* K2SBr3I3 (#160): SevenNet-l3i5+D3(BJ) (machine-learned potential) volume 34 Å³ per atom